Simulation summary

Tl₈S₃Cl₂ (space group C2/m), wavelength: 1550
functional: HSE
n(1550 nm, HSE06): 2.88
Δn at 1550 nm (HSE06 bands): 0.084